DFT results

Q: What does DD-RSH-CAM give for a Zn vacancy (VZn) in Zn3GaAlSe6 (R3)?
A: The transition level ε(+2/+3) measured from the VBM is 0.09 eV, the transition level ε(+2/+3) measured down from the CBM is 3.03 eV, the transition level ε(0/+2) measured from the VBM is 0.39 eV, the transition level ε(0/+2) measured down from the CBM is 2.73 eV, the transition level ε(-1/0) measured from the VBM is 1.25 eV and the transition level ε(-1/0) measured down from the CBM is 1.87 eV.

Task: estimate the r2SCAN result for the LaPdCu (0001) surface (P-6m2) (outermost layer half a layer of La, subsurface PdCu).
Answer: perpendicular relaxation of the outermost lanthanum atoms away from the slab's central plane -0.37 Å

Q: What does r2SCAN give for the LaIn3 (110) surface (Pm-3m) (outermost layer 2 In, subsurface LaIn and, on the other side, outermost layer LaIn, subsurface 2 In)?
A: The average surface energy of the two slab faces is 0.86 J/m2 and the mean tensile surface stress averaged over in-plane directions is 0.6 N/m.

Task: estimate the r²SCAN with HSE06 band edges result for an O antisite on the Cl site (O_Cl) in Ca2VO4Cl (Pbcm).
Answer: 0–0 transition energy for hole capture starting from charge state -1 2.58 eV, reorganisation energy λ for hole capture by a centre of charge -1 1.29 eV, average phonon energy for hole capture in charge state -1 42 meV, lower bound on the electron–phonon coupling strength (Huang–Rhys S) for hole capture at defect charge -1 30.9, classical barrier for nonradiative hole capture in charge state -1 0.32 eV and photoluminescence peak energy for radiative recombination of a valence-band hole with the defect in charge state -1 1.29 eV

Task: estimate the r2SCAN result for the Cu3AsSeS3 (110) surface (Cm) (outermost layer half a layer of Cu, subsurface Se and, on the other side, outermost layer half a layer of Cu, subsurface S and Cu).
Answer: average surface energy of the two slab faces 0.40 J/m2 and mean tensile surface stress averaged over in-plane directions -0.2 N/m

Q: What does r²SCAN with HSE06 band edges give for Zr on La's site in La2Ti2SiO9 (C2/m) (site 4i at 0.11 0 0.69, in the growth that favours it most) (remark: further charges may be stable)?
A: The formation energy (charge +1, Fermi level at VBM) is -2.72 eV.

Q: What does r2SCAN give for the (110) surface of KSmP4O12 (C2/c) (ending in O over Sm)?
A: The perpendicular relaxation of the outermost oxygen atoms away from the slab's central plane is -0.27 Å.

Q: What does r2SCAN give for the LaTiSbO6 (0001) surface (P-31c) (outermost layer half a layer of La, subsurface 3 O)?
A: The perpendicular relaxation of the outermost lanthanum atoms away from the slab's central plane is -0.57 Å.